DFT results

At the DFT-r2SCAN level, Mn2TiS4 (Cm) (under biaxial strain of -0.8% in the (001) plane) shows a mean atomic volume of 18.4 A^3/atom.